Relaxed structures from a DFT study of Si on C's site near the interface of nitrided SiO2 on the polar faces of 4H-SiC

They can include metastable forms and reference structures, such as a clean host or a free molecule. Learned potentials proposed many of the starting structures, and made any amorphous part.

A periodic cell (C82H3N13O62Si123, charge +4), relaxed in HSE06:
283
Lattice="11.0972 0 0 -0.4268 11.089 0 -0.4669 -0.38 26.8402" pbc="T T T"
Si 5.071 7.889 0.221
Si 5.942 4.762 0.446
C 8.008 0.707 0.555
C 3.265 7.288 0.551
C 2.065 2.078 0.695
C 0.199 7.956 0.661
N 5.423 9.538 0.733
C 10.155 2.958 0.817
N 5.04 1.375 0.926
N 4.272 4.305 0.858
C 1.268 5.072 0.882
C 6.31 6.657 0.882
N 8.413 8.816 0.865
N 2.476 10.257 0.933
N 10.573 10.988 0.914
N 7.133 3.613 0.98
N 9.268 5.833 1.009
Si 8.124 7.122 1.237
Si 7.125 10.021 1.209
Si 1.603 0.351 1.344
Si 9.75 1.151 1.311
Si 3.802 2.606 1.316
Si 2.019 8.565 1.277
Si 10.091 9.32 1.295
Si 4.152 10.753 1.303
Si 6.711 1.906 1.358
Si 0.799 3.34 1.421
Si 8.801 4.136 1.445
Si 3.028 5.523 1.379
Si -0.116 6.258 1.457
Si 6.12 6.553 2.665
C 1.605 0.391 3.239
C 9.703 1.14 3.216
C 6.74 1.88 3.243
C 3.753 2.635 3.222
C 7.935 7.036 3.245
C 2.026 8.486 3.198
C 10.126 9.236 3.205
C 7.117 10.038 3.159
C 4.191 10.725 3.211
C 0.77 3.34 3.291
C 8.859 4.089 3.314
C 2.922 5.585 3.277
C -0.106 6.29 3.312
C 5.9 4.926 3.462
Si 6.295 0.173 3.905
Si 3.299 0.916 3.888
Si 0.319 1.615 3.901
Si 8.439 2.35 3.92
Si 5.46 3.107 3.887
Si 2.459 3.818 3.925
Si 10.582 4.557 3.947
Si 1.603 6.791 3.932
Si 9.738 7.543 3.927
Si 0.718 9.768 3.888
Si 8.869 10.514 3.864
Si 6.872 8.414 4.013
Si 3.521 9.214 3.984
Si 7.65 5.251 4.082
Si 4.482 5.845 4.181
C 6.295 0.156 5.785
C 3.315 0.896 5.77
C 0.32 1.616 5.778
C 8.435 2.365 5.797
C 5.457 3.122 5.776
C 2.469 3.854 5.797
C 10.571 4.576 5.811
C 1.599 6.8 5.805
C 9.693 7.546 5.787
C 6.712 8.295 5.821
C 3.716 9.028 5.785
C 0.741 9.746 5.767
C 8.845 10.49 5.753
C 7.602 5.335 5.893
C 4.57 6.084 5.931
Si 1.599 0.388 6.418
Si 9.712 1.124 6.423
Si 6.731 1.885 6.445
Si 3.751 2.623 6.433
Si 0.753 3.34 6.437
Si -0.121 6.306 6.441
Si 10.128 9.274 6.436
Si 8.879 4.077 6.476
Si 5.888 4.817 6.504
Si 2.841 5.566 6.504
Si 8.017 7.055 6.496
Si 4.999 7.816 6.487
Si 1.991 8.516 6.467
Si 7.151 10.044 6.463
Si 4.167 10.779 6.453
C 1.601 0.378 8.278
C 9.705 1.115 8.281
C 6.721 1.881 8.314
C 3.749 2.62 8.291
C 0.751 3.349 8.296
C 8.849 4.097 8.314
C 5.863 4.833 8.35
C 2.878 5.574 8.337
C -0.125 6.324 8.296
C 7.996 7.065 8.345
C 5.002 7.804 8.334
C 2.017 8.526 8.331
C 10.132 9.274 8.307
C 7.14 10.014 8.32
C 4.153 10.745 8.317
Si 2.049 2.093 8.91
Si 10.113 2.844 8.904
Si 1.162 5.105 8.932
Si -0.1 -0.09 8.96
Si 8.003 0.652 8.968
Si 5.012 1.389 8.968
Si 7.151 3.602 8.984
Si 4.153 4.336 8.993
Si 9.284 5.815 8.979
Si 6.284 6.564 8.989
Si 3.293 7.296 9.001
Si 0.298 8.035 8.984
Si 8.429 8.795 8.979
Si 5.433 9.521 8.988
Si 2.44 10.255 8.982
C 10.097 2.847 10.733
C -0.098 -0.082 10.847
C 8 0.651 10.844
C 5.003 1.384 10.842
C 2.056 2.083 10.754
C 1.167 5.123 10.77
C 8.425 8.799 10.848
C 7.151 3.613 10.852
C 4.155 4.344 10.873
C 9.281 5.816 10.855
C 6.282 6.563 10.857
C 3.287 7.287 10.878
C 0.286 8.033 10.87
C 5.424 9.503 10.861
C 2.433 10.246 10.87
Si 0.742 3.347 11.174
Si 1.598 0.412 11.53
Si 9.721 1.158 11.469
Si 6.71 1.889 11.471
Si 3.712 2.616 11.489
Si 8.879 4.077 11.477
Si 5.873 4.837 11.511
Si 2.849 5.555 11.52
Si -0.114 6.292 11.526
Si 7.999 7.066 11.466
Si 4.993 7.769 11.526
Si 1.991 8.514 11.51
Si 10.128 9.299 11.505
Si 7.13 10.019 11.485
Si 4.149 10.745 11.486
C 0.74 3.345 12.889
C 6.691 1.901 13.323
C 8.003 7.077 13.313
C 9.735 1.187 13.353
C 3.693 2.629 13.379
C 8.911 4.067 13.379
C 5.909 4.848 13.404
C 2.828 5.518 13.434
C 4.973 7.738 13.427
C 1.972 8.503 13.376
C 10.117 9.332 13.397
C 7.116 10.026 13.354
C 4.144 10.729 13.357
C 1.597 0.433 13.495
C -0.124 6.27 13.456
Si 0.367 1.856 13.915
Si 2.218 3.752 13.905
Si -0.365 4.399 13.927
Si 7.665 5.35 13.943
Si 3.687 9.001 13.943
Si 6.262 0.178 13.964
Si 3.339 0.904 14.013
Si 8.412 2.373 13.952
Si 5.427 3.143 14.01
Si 9.68 7.604 13.98
Si 6.704 8.281 13.991
Si 8.807 10.572 13.972
Si 4.553 5.976 14.071
Si 1.572 6.753 14.093
Si 0.724 9.759 14.086
C 0.747 3.314 15.201
O 7.936 5.487 15.548
H 6.711 8.28 15.469
O 3.639 0.98 15.625
O 8.392 2.205 15.582
O 3.485 8.96 15.556
O 8.55 10.759 15.598
N 6.304 0.427 15.695
O 4.535 5.681 15.697
N 9.491 7.811 15.681
N 5.373 3.116 15.759
N 0.739 9.443 15.82
N 1.635 6.817 15.856
Si 7.92 0.773 16.217
Si 5.054 1.474 16.293
H 0.734 3.283 16.289
Si 2.135 8.456 16.3
Si 8.972 6.351 16.443
Si 5.001 4.507 16.742
O 10.347 5.469 16.658
Si -0.62 8.803 16.708
Si 0.597 6.271 17.148
O 6.1 5.206 17.712
O 0.025 7.693 17.715
O 7.894 0.89 17.795
O 3.912 3.931 17.834
O 8.21 6.785 17.768
O 2.6 8.44 17.821
O 9.797 9.727 17.842
O 4.881 1.505 17.898
Si 6.847 6.378 18.523
O 1.122 5.667 18.578
Si 3.986 2.582 18.735
O 5.945 7.708 18.715
O 0.259 0.696 18.897
O 2.505 2.011 19
Si 10.004 10.496 19.24
Si 7.608 0.39 19.292
Si 2.46 8.877 19.351
O 2.055 10.438 19.367
O 6.004 10.362 19.356
Si 1.719 0.757 19.593
O 8.981 -0.259 19.796
Si 5.513 8.861 19.761
O 7.382 5.835 19.944
Si 0.619 6.434 19.947
O 3.924 8.791 20.023
O 10.082 6.25 20.083
O 1.396 7.87 20.062
O 7.4 1.72 20.191
O 4.674 2.758 20.18
O -0.394 9.826 20.588
Si 8.763 5.534 20.713
O 8.867 3.913 20.866
O 1.46 0.848 21.212
O 6.207 8.49 21.182
O 1.105 5.716 21.327
Si 7.893 2.72 21.365
Si 5.104 2.528 21.697
Si 0.215 10.675 21.837
O 6.494 3.326 21.978
O 5.408 1 22.179
O 8.54 6.115 22.214
O 7.578 10.516 22.176
O 8.674 1.897 22.538
Si 6.652 9.255 22.504
O 3.855 2.975 22.629
O 10.547 0.068 22.801
O 1.248 9.883 22.835
Si 1.174 5.751 22.904
Si 8.998 0.382 22.996
O 1.549 4.244 23.338
Si 7.701 6.674 23.429
O 2.349 6.81 23.402
O 7.487 8.253 23.436
O 5.376 9.769 23.367
O 6.204 6.003 23.531
Si 5.298 0.197 23.567
Si 2.939 3.582 23.77
O -0.132 6.201 23.752
O 3.752 0.145 23.971
Si 2.041 10.308 24.169
O 3.802 4.859 24.304
O 8.653 0.057 24.58
Si 5.171 5.563 24.627
O 6.139 0.877 24.811
O 8.503 6.392 24.807
Si 2.811 7.394 24.792
O 2.589 8.958 24.923
O 2.562 2.556 24.969
Si 10.052 6.049 25.071
O 1.538 0.079 25.183
O -0.084 2.107 25.231
O 4.511 7.103 25.313
O 8.256 2.404 25.399
Si 7.613 0.89 25.487
O 10.031 4.476 25.5
Si 1.412 1.627 25.64
O 5.831 4.612 25.725
Si 9.739 2.916 25.818
O 2.207 6.623 26.088
O -0.442 7.183 26.124
H 0.82 4.694 26.632

A periodic cell (C82H3N13O62Si123, charge +3, net moment 1 μB), relaxed in HSE06:
283
Lattice="11.0972 0 0 -0.4268 11.089 0 -0.4669 -0.38 26.8402" pbc="T T T"
Si 5.068 7.896 0.253
Si 5.936 4.793 0.521
C 8.009 0.712 0.556
C 3.259 7.288 0.565
C 2.062 2.076 0.701
C 0.196 7.955 0.672
N 5.422 9.548 0.743
C 10.151 2.958 0.817
N 5.038 1.378 0.93
N 4.259 4.307 0.873
C 1.254 5.068 0.881
C 6.287 6.681 0.948
N 8.409 8.812 0.886
N 2.475 10.256 0.939
N 10.572 10.987 0.918
N 7.133 3.616 0.989
N 9.26 5.833 1.009
Si 7.132 10.024 1.229
Si 9.751 1.152 1.318
Si 3.8 2.609 1.33
Si 8.11 7.117 1.324
Si 2.015 8.562 1.29
Si 10.085 9.316 1.309
Si 4.154 10.756 1.313
Si 1.602 0.348 1.354
Si 6.71 1.914 1.367
Si 0.792 3.338 1.429
Si 3.01 5.518 1.399
Si 8.798 4.141 1.454
Si -0.127 6.254 1.467
Si 5.956 6.668 2.731
C 1.613 0.388 3.246
C 9.71 1.145 3.221
C 6.737 1.888 3.247
C 3.755 2.631 3.231
C 2.034 8.475 3.205
C 10.143 9.241 3.216
C 7.153 10.072 3.164
C 4.2 10.717 3.217
C 0.755 3.323 3.295
C 8.857 4.092 3.317
C 2.858 5.527 3.285
C -0.1 6.288 3.319
C 8.008 7.04 3.267
C 5.9 4.947 3.45
Si 6.309 0.176 3.902
Si 3.31 0.91 3.89
Si 0.317 1.609 3.901
Si 8.439 2.358 3.917
Si 5.467 3.141 3.885
Si 2.439 3.801 3.927
Si 10.577 4.557 3.946
Si 1.596 6.773 3.931
Si 9.742 7.541 3.932
Si 0.729 9.764 3.89
Si 8.876 10.519 3.862
Si 7.641 5.288 4.047
Si 6.871 8.414 3.971
Si 3.545 9.187 3.974
Si 4.428 5.858 4.143
C 6.3 0.155 5.785
C 3.319 0.892 5.774
C 0.322 1.612 5.782
C 8.436 2.365 5.797
C 5.457 3.122 5.777
C 2.464 3.845 5.802
C 10.571 4.576 5.814
C 1.601 6.796 5.808
C 9.705 7.548 5.798
C 6.72 8.299 5.813
C 3.722 9.023 5.781
C 0.749 9.745 5.771
C 8.851 10.491 5.755
C 7.601 5.341 5.877
C 4.558 6.078 5.919
Si 1.604 0.385 6.415
Si 9.712 1.123 6.418
Si 6.731 1.886 6.437
Si 3.754 2.622 6.427
Si 0.752 3.338 6.435
Si -0.118 6.306 6.439
Si 10.133 9.273 6.433
Si 4.173 10.773 6.444
Si 8.871 4.085 6.462
Si 5.882 4.825 6.481
Si 2.847 5.561 6.499
Si 8.017 7.062 6.479
Si 5.01 7.805 6.465
Si 1.999 8.512 6.459
Si 7.155 10.034 6.453
C 1.604 0.377 8.278
C 9.707 1.115 8.281
C 6.722 1.88 8.312
C 3.751 2.618 8.291
C 0.751 3.347 8.299
C 8.849 4.098 8.309
C 5.864 4.833 8.34
C 2.877 5.57 8.338
C -0.122 6.322 8.299
C 7.999 7.064 8.34
C 5.005 7.8 8.325
C 2.021 8.523 8.329
C 10.135 9.275 8.309
C 7.143 10.014 8.318
C 4.156 10.742 8.315
Si 2.051 2.092 8.904
Si 10.111 2.845 8.896
Si 1.164 5.104 8.928
Si -0.099 -0.091 8.955
Si 8.004 0.65 8.96
Si 5.014 1.386 8.96
Si 7.15 3.604 8.972
Si 4.156 4.336 8.983
Si 9.284 5.816 8.969
Si 6.287 6.563 8.977
Si 3.298 7.292 8.99
Si 0.301 8.034 8.977
Si 8.431 8.793 8.971
Si 5.437 9.516 8.976
Si 2.443 10.252 8.975
C 10.097 2.846 10.731
C -0.096 -0.082 10.845
C 8.001 0.65 10.841
C 5.005 1.382 10.839
C 2.058 2.082 10.753
C 7.151 3.612 10.847
C 1.169 5.122 10.77
C 8.427 8.798 10.845
C 4.157 4.342 10.869
C 9.282 5.815 10.851
C 6.284 6.561 10.852
C 3.29 7.285 10.874
C 0.288 8.032 10.868
C 5.426 9.5 10.856
C 2.435 10.244 10.868
Si 0.743 3.346 11.168
Si 1.6 0.41 11.522
Si 9.722 1.157 11.461
Si 6.711 1.888 11.462
Si 3.714 2.614 11.481
Si 8.879 4.077 11.467
Si 5.875 4.836 11.502
Si 2.851 5.553 11.513
Si -0.113 6.291 11.518
Si 8.001 7.065 11.458
Si 4.996 7.768 11.517
Si 1.994 8.512 11.504
Si 10.13 9.298 11.498
Si 7.131 10.017 11.476
Si 4.151 10.742 11.478
C 0.741 3.342 12.885
C 9.736 1.186 13.349
C 6.692 1.9 13.319
C 8.005 7.076 13.309
C 7.118 10.025 13.349
C 3.695 2.627 13.375
C 8.911 4.066 13.374
C 5.911 4.846 13.4
C 2.829 5.517 13.432
C 4.975 7.736 13.423
C 1.974 8.501 13.374
C 10.119 9.33 13.394
C 4.145 10.726 13.354
C 1.598 0.431 13.492
C -0.123 6.268 13.454
Si 0.368 1.855 13.909
Si 8.414 2.372 13.945
Si 2.219 3.75 13.899
Si -0.364 4.397 13.919
Si 7.667 5.349 13.936
Si 3.689 8.998 13.937
Si 6.263 0.176 13.956
Si 3.34 0.902 14.007
Si 5.428 3.142 14.002
Si 9.682 7.602 13.973
Si 6.706 8.28 13.984
Si 8.808 10.571 13.965
Si 4.555 5.975 14.065
Si 1.572 6.75 14.089
Si 0.725 9.758 14.08
C 0.747 3.313 15.197
O 7.94 5.485 15.544
H 6.715 8.279 15.462
O 3.64 0.979 15.622
O 8.392 2.204 15.578
O 3.487 8.957 15.553
O 8.551 10.757 15.593
N 6.305 0.425 15.69
O 4.537 5.68 15.694
N 9.495 7.808 15.678
N 5.375 3.115 15.755
N 0.741 9.442 15.817
N 1.634 6.815 15.857
Si 7.921 0.772 16.209
Si 5.055 1.473 16.286
H 0.734 3.284 16.284
Si 2.135 8.454 16.294
Si 8.974 6.35 16.438
Si 5.003 4.505 16.737
O 10.347 5.468 16.667
Si -0.618 8.802 16.703
Si 0.598 6.272 17.151
O 6.102 5.204 17.709
O 0.025 7.695 17.715
O 7.896 0.889 17.788
O 3.915 3.93 17.833
O 8.209 6.787 17.762
O 2.598 8.441 17.817
O 9.8 9.727 17.838
O 4.882 1.504 17.894
Si 6.848 6.377 18.518
O 1.121 5.67 18.585
Si 3.988 2.579 18.733
O 5.944 7.706 18.711
O 0.258 0.697 18.891
O 2.505 2.01 18.993
Si 10.005 10.495 19.236
Si 7.608 0.389 19.285
Si 2.458 8.877 19.347
O 6.004 10.361 19.347
O 2.055 10.439 19.363
Si 1.718 0.758 19.59
O 8.981 -0.261 19.789
Si 5.513 8.861 19.757
O 7.385 5.835 19.939
Si 0.619 6.434 19.958
O 3.924 8.791 20.016
O 10.081 6.25 20.093
O 1.395 7.872 20.061
O 7.4 1.719 20.182
O 4.669 2.752 20.181
O -0.393 9.83 20.586
Si 8.759 5.532 20.719
O 8.866 3.91 20.859
O 1.457 0.851 21.207
O 6.207 8.491 21.176
O 1.109 5.725 21.339
Si 7.89 2.717 21.361
Si 5.1 2.53 21.701
Si 0.214 10.679 21.839
O 6.492 3.329 21.967
O 5.41 1.004 22.181
O 8.525 6.105 22.218
O 7.581 10.51 22.171
O 8.669 1.892 22.53
Si 6.651 9.252 22.502
O 3.854 2.98 22.631
O 10.542 0.071 22.796
O 1.248 9.889 22.832
Si 1.182 5.756 22.92
Si 8.992 0.38 23.001
O 1.561 4.248 23.343
Si 7.696 6.665 23.443
O 2.36 6.809 23.415
O 7.482 8.245 23.429
O 5.373 9.769 23.358
Si 5.299 0.199 23.57
O 6.204 5.992 23.56
Si 2.947 3.584 23.786
O -0.128 6.204 23.76
O 3.751 0.145 23.962
Si 2.04 10.31 24.172
O 3.818 4.85 24.322
O 8.646 0.053 24.578
Si 5.173 5.571 24.673
O 6.143 0.875 24.808
O 8.511 6.399 24.808
Si 2.817 7.395 24.81
O 2.589 8.96 24.918
O 2.562 2.549 24.971
Si 10.055 6.05 25.086
O 1.536 0.082 25.178
O -0.083 2.108 25.232
O 4.509 7.11 25.327
O 8.261 2.399 25.389
Si 7.614 0.888 25.501
O 10.029 4.472 25.488
Si 1.41 1.627 25.654
Si 9.738 2.915 25.826
O 5.828 4.652 25.79
O 2.203 6.625 26.096
O -0.438 7.185 26.13
H 0.804 4.685 26.631

A periodic cell (C82H3N13O62Si123, charge +2), relaxed in HSE06:
283
Lattice="11.0972 0 0 -0.4268 11.089 0 -0.4669 -0.38 26.8402" pbc="T T T"
Si 5.009 7.927 0.265
C 3.203 7.306 0.547
C 7.987 0.738 0.569
C 2.035 2.087 0.715
Si 5.879 4.895 0.693
C 0.159 7.969 0.683
C 10.12 2.976 0.829
N 5.394 9.585 0.757
N 5.016 1.406 0.933
N 4.221 4.327 0.933
C 1.208 5.084 0.885
N 8.368 8.815 0.923
N 2.449 10.27 0.942
N 10.544 10.996 0.926
N 9.185 5.86 1.038
N 7.079 3.666 1.065
C 6.127 6.784 1.196
Si 9.734 1.167 1.336
Si 1.969 8.573 1.303
Si 10.048 9.318 1.334
Si 7.125 10.042 1.267
Si 4.127 10.786 1.335
Si 1.575 0.353 1.372
Si 6.682 1.936 1.392
Si 3.775 2.617 1.359
Si 0.763 3.353 1.443
Si 2.959 5.535 1.418
Si 8.77 4.171 1.486
Si -0.184 6.271 1.482
Si 8.016 7.141 1.488
Si 5.278 7.535 2.8
C 9.713 1.162 3.234
C 1.98 8.486 3.204
C 10.145 9.257 3.235
C 7.191 10.086 3.193
C 4.184 10.734 3.221
C 1.601 0.385 3.256
C 6.739 1.845 3.262
C 3.731 2.6 3.252
C 0.75 3.324 3.306
C 8.853 4.098 3.339
C 2.856 5.508 3.294
C -0.086 6.283 3.329
C 8.106 7.061 3.349
C 5.903 4.786 3.566
Si 6.315 0.139 3.906
Si 3.302 0.878 3.894
Si 0.318 1.611 3.908
Si 8.434 2.364 3.925
Si 5.448 3.029 3.916
Si 2.435 3.793 3.931
Si 1.605 6.769 3.923
Si 3.626 9.072 3.85
Si 0.729 9.756 3.889
Si 8.887 10.534 3.871
Si 10.572 4.561 3.952
Si 7.624 5.347 3.996
Si 9.777 7.544 3.955
Si 6.954 8.383 3.978
Si 4.493 5.829 4.052
C 3.745 8.993 5.733
C 6.307 0.136 5.792
C 3.321 0.872 5.779
C 0.327 1.608 5.791
C 8.438 2.356 5.806
C 5.457 3.084 5.808
C 2.47 3.83 5.807
C 10.577 4.571 5.822
C 1.614 6.785 5.804
C 9.734 7.545 5.826
C 6.75 8.298 5.832
C 0.761 9.738 5.776
C 8.866 10.488 5.769
C 7.595 5.337 5.862
C 4.587 6.054 5.869
Si 1.609 0.372 6.413
Si 9.719 1.117 6.421
Si 6.739 1.858 6.444
Si 3.75 2.597 6.432
Si 0.756 3.333 6.435
Si 8.868 4.084 6.446
Si -0.099 6.302 6.443
Si 5.032 7.79 6.431
Si 2.03 8.505 6.431
Si 10.151 9.267 6.439
Si 4.175 10.733 6.418
Si 5.891 4.811 6.464
Si 2.873 5.554 6.467
Si 8.032 7.056 6.474
Si 7.168 10.019 6.455
C 1.611 0.367 8.283
C 9.715 1.108 8.288
C 6.731 1.865 8.32
C 3.756 2.603 8.298
C 0.759 3.338 8.304
C 8.854 4.091 8.303
C 5.872 4.821 8.333
C 2.894 5.561 8.321
C -0.107 6.31 8.305
C 8.012 7.051 8.344
C 5.016 7.784 8.31
C 2.034 8.513 8.318
C 10.147 9.268 8.319
C 7.155 10.006 8.326
C 4.163 10.723 8.304
Si 2.057 2.08 8.903
Si 10.117 2.839 8.891
Si 1.181 5.095 8.919
Si -0.09 -0.099 8.955
Si 8.013 0.638 8.963
Si 5.02 1.366 8.952
Si 7.157 3.594 8.963
Si 4.166 4.325 8.971
Si 9.295 5.806 8.964
Si 6.297 6.551 8.964
Si 3.312 7.283 8.973
Si 0.317 8.026 8.969
Si 8.441 8.781 8.968
Si 5.445 9.5 8.963
Si 2.453 10.238 8.964
C 10.103 2.839 10.73
C -0.089 -0.09 10.849
C 8.009 0.64 10.846
C 5.011 1.368 10.837
C 2.064 2.071 10.755
C 7.158 3.602 10.845
C 1.181 5.111 10.766
C 6.292 6.551 10.848
C 8.435 8.787 10.847
C 4.164 4.331 10.865
C 9.291 5.805 10.851
C 3.298 7.275 10.867
C 0.299 8.023 10.867
C 5.433 9.488 10.851
C 2.442 10.233 10.866
Si 0.75 3.337 11.162
Si 1.608 0.399 11.517
Si 9.729 1.149 11.458
Si 6.718 1.877 11.457
Si 3.722 2.603 11.474
Si 8.885 4.068 11.461
Si 5.882 4.826 11.493
Si 2.861 5.544 11.504
Si -0.103 6.282 11.509
Si 8.008 7.054 11.451
Si 5.003 7.756 11.507
Si 2.003 8.5 11.497
Si 10.138 9.288 11.492
Si 7.138 10.006 11.47
Si 4.158 10.729 11.472
C 0.747 3.333 12.881
C 9.742 1.177 13.35
C 6.697 1.89 13.318
C 8.011 7.066 13.307
C 7.123 10.015 13.349
C 3.701 2.617 13.373
C 8.917 4.057 13.373
C 5.916 4.837 13.397
C 2.835 5.508 13.429
C 4.981 7.727 13.419
C 1.98 8.49 13.374
C 10.125 9.321 13.393
C 4.15 10.715 13.353
C 1.605 0.422 13.492
C -0.117 6.259 13.451
Si 0.374 1.846 13.905
Si 8.419 2.364 13.94
Si 2.225 3.741 13.893
Si -0.359 4.388 13.913
Si 7.672 5.339 13.932
Si 3.695 8.987 13.935
Si 6.268 0.167 13.952
Si 3.346 0.893 14.003
Si 5.433 3.133 13.997
Si 9.688 7.592 13.967
Si 6.711 8.27 13.978
Si 8.814 10.562 13.961
Si 4.56 5.966 14.058
Si 1.577 6.739 14.086
Si 0.731 9.749 14.075
C 0.753 3.306 15.193
O 7.941 5.475 15.543
H 6.719 8.266 15.457
O 3.644 0.971 15.621
O 8.396 2.198 15.576
O 3.492 8.942 15.554
O 8.555 10.75 15.592
N 6.308 0.418 15.69
O 4.54 5.674 15.691
N 9.5 7.799 15.675
N 5.378 3.108 15.754
N 0.744 9.433 15.816
N 1.632 6.803 15.86
Si 7.924 0.765 16.203
Si 5.058 1.467 16.284
H 0.74 3.278 16.281
Si 2.136 8.443 16.29
Si 8.972 6.344 16.435
Si 5.003 4.498 16.731
O 10.342 5.462 16.679
Si -0.616 8.794 16.699
Si 0.595 6.266 17.157
O 6.096 5.2 17.708
O 0.023 7.691 17.718
O 7.9 0.886 17.783
O 3.913 3.925 17.83
O 8.201 6.789 17.755
O 2.593 8.433 17.817
O 9.798 9.719 17.834
O 4.883 1.502 17.894
Si 6.842 6.378 18.512
O 1.111 5.666 18.597
Si 3.98 2.573 18.729
O 5.934 7.706 18.706
O 0.241 0.696 18.884
O 2.494 2 18.973
Si 9.993 10.49 19.232
Si 7.599 0.386 19.277
Si 2.446 8.873 19.344
O 5.99 10.363 19.332
O 2.036 10.434 19.356
Si 1.702 0.756 19.58
Si 5.502 8.863 19.749
O 8.965 -0.277 19.783
O 7.377 5.839 19.933
Si 0.61 6.429 19.972
O 3.913 8.795 20.01
O 10.071 6.251 20.105
O 1.387 7.869 20.065
O 7.394 1.716 20.173
O 4.64 2.747 20.187
O -0.404 9.834 20.585
Si 8.745 5.532 20.725
O 8.855 3.908 20.85
O 1.441 0.86 21.195
O 6.196 8.501 21.166
Si 7.877 2.717 21.354
O 1.099 5.724 21.354
Si 5.084 2.541 21.709
Si 0.196 10.692 21.838
O 6.481 3.339 21.948
O 5.396 1.016 22.186
O 8.491 6.097 22.22
O 7.57 10.508 22.179
O 8.647 1.895 22.527
Si 6.63 9.255 22.503
O 3.856 3.007 22.651
O 10.523 0.086 22.788
O 1.232 9.906 22.828
Si 1.188 5.762 22.938
Si 8.972 0.387 23.013
O 5.348 9.778 23.346
O 1.587 4.264 23.368
O 2.385 6.804 23.408
O 7.441 8.233 23.424
Si 7.672 6.655 23.458
Si 5.282 0.207 23.577
O 6.193 5.962 23.613
Si 2.961 3.59 23.831
O -0.12 6.211 23.775
O 3.731 0.157 23.959
Si 2.015 10.329 24.176
O 3.856 4.81 24.421
O 8.628 0.067 24.586
O 6.13 0.877 24.808
Si 5.174 5.606 24.764
O 8.511 6.415 24.802
Si 2.796 7.411 24.811
O 2.558 8.974 24.907
O 2.548 2.54 24.986
Si 10.047 6.065 25.101
O 1.505 0.098 25.172
O -0.107 2.126 25.243
O 4.484 7.152 25.329
O 8.235 2.413 25.396
Si 7.596 0.898 25.523
O 10.003 4.484 25.489
Si 1.382 1.637 25.676
Si 9.712 2.931 25.847
O 5.843 4.848 25.982
O 2.159 6.632 26.073
O -0.469 7.204 26.137
H 0.766 4.695 26.637
